Computed values

PdRhMg$_{6}$ [I4/mmm] by r2SCAN => shortest Mg–Pd bond length 2.70 Å, shortest Mg–Rh bond length 2.70 Å, distance between nearest magnesium atoms 2.99 Å
K$_{2}$Be(SO$_{4}$)$_{2}$·2H$_{2}$O [P2$_{1}$/c] by r2SCAN => shortest H–O bond length 0.98 Å, shortest S–O bond length 1.46 Å, shortest Be–O bond length 1.60 Å, shortest K–O bond length 2.66 Å
Ni3Mn3S8 [R-3m] by r2SCAN => shortest Ni–S bond length 2.18 Å, shortest Mn–S bond length 2.37 Å
CdC$_{4}$N$_{2}$H$_{4}$Cl$_{2}$ [C2/m] by r2SCAN+rVV10 => shortest C–H bond length 1.08 Å, shortest C–N bond length 1.33 Å, shortest Cd–N bond length 2.38 Å, shortest Cd–Cl bond length 2.62 Å
Th$_{2}$CeO$_{6}$ [P$\bar{3}$m1] by r2SCAN => shortest Ce–O bond length 2.35 Å, shortest Th–O bond length 2.40 Å
Sn$_{2}$AgRh$_{2}$ [P4/mbm] by r2SCAN => shortest Rh–Sn bond length 2.66 Å, shortest Rh–Ag bond length 2.92 Å
LiBrO3 [P21] by r2SCAN+rVV10 => shortest Br–O bond length 1.64 Å, shortest Li–O bond length 1.90 Å
Mg$_{2}$BaAs$_{2}$ [Fddd] by r2SCAN+rVV10 => shortest Mg–As bond length 2.60 Å, shortest Ba–As bond length 3.28 Å
K$_{2}$SrSe$_{2}$O$_{8}$ [R$\bar{3}$m] by r2SCAN => shortest Se–O bond length 1.64 Å, shortest Sr–O bond length 2.62 Å, shortest K–O bond length 2.63 Å
BiPt$_{5}$Co [P4/mmm] by r2SCAN => shortest Co–Pt bond length 2.73 Å, distance between nearest platinum atoms 2.73 Å, shortest Pt–Bi bond length 2.85 Å
Heusler Co2NbAl [Fm-3m] by r2SCAN => shortest Co–Al bond length 2.57 Å, shortest Co–Nb bond length 2.57 Å
(C$_{12}$H$_{14}$N$_{2}$)Br$_{2}$ [P$\bar{1}$] by r2SCAN+rVV10 => shortest C–H bond length 1.08 Å, shortest C–N bond length 1.34 Å, shortest H–Br bond length 2.58 Å
InBiTeS$_{2}$ [P2$_{1}$/m] by r2SCAN+rVV10 => shortest In–S bond length 2.48 Å, shortest In–Te bond length 2.75 Å, shortest Bi–S bond length 2.76 Å
Rh$_{6}$HfMg$_{5}$ [Cmmm] by r2SCAN => shortest Mg–Rh bond length 2.67 Å, shortest Hf–Rh bond length 2.68 Å
PdNi$_{3}$Ti$_{2}$HfAs$_{4}$ [Pm] by r2SCAN => shortest Ni–As bond length 2.30 Å, shortest Pd–As bond length 2.51 Å, shortest Ti–As bond length 2.55 Å, shortest Hf–As bond length 2.71 Å
Pt$_{3}$TeS$_{8}$ [R$\bar{3}$m] by r2SCAN+rVV10 => shortest Pt–S bond length 2.40 Å, shortest Te–S bond length 2.63 Å
PtPdCa [Imma] by r2SCAN => distance between nearest platinum atoms 2.70 Å, distance between nearest palladium atoms 2.71 Å, shortest Ca–Pt bond length 3.17 Å
Rb<sub>2</sub>KCu<sub>2</sub>Cl<sub>7</sub> [I4/mmm, no. 139] by r2SCAN+U+rVV10 => shortest Cu–Cl bond length 2.32 Å, shortest Rb–Cl bond length 3.26 Å, shortest K–Cl bond length 3.32 Å
Ni$_{2}$Tl$_{2}$NaF$_{7}$ [I4/mmm] by r2SCAN+U => shortest Ni–F bond length 1.96 Å, shortest Na–F bond length 2.75 Å, shortest Tl–F bond length 2.83 Å
Ti$_{3}$SiC [Pnma] by r2SCAN => shortest Ti–C bond length 2.08 Å, shortest Ti–Si bond length 2.61 Å
BiY$_{5}$Sb$_{4}$ [R$\bar{3}$m] by r2SCAN+rVV10 => shortest Y–Sb bond length 3.09 Å, shortest Y–Bi bond length 3.14 Å
C$_{2}$H$_{4}$Cl$_{2}$Pt [P$\bar{1}$] by r2SCAN+rVV10 => shortest C–H bond length 1.08 Å, shortest Pt–C bond length 2.11 Å, shortest Pt–Cl bond length 2.26 Å
PuInTl$_{2}$S$_{4}$ [P2/m] by r2SCAN+rVV10 => shortest In–S bond length 2.68 Å, shortest Pu–S bond length 2.77 Å, shortest Tl–S bond length 3.16 Å
Co$_{2}$La$_{6}$Ge [Immm] by r2SCAN => shortest La–Co bond length 2.45 Å, shortest Co–Ge bond length 2.78 Å, shortest La–Ge bond length 3.10 Å